compound; symmetry; functional; magnetization M [Bohr magnetons per atom]
CaNiSi3; I4mm; r²SCAN; 0.00